First-principles data

Q: What does r²SCAN give for Mo<sub>2</sub>LaSi<sub>2</sub>C (P4/mmm)?
A: The electrical resistivity at 300 K is 51 μΩ cm.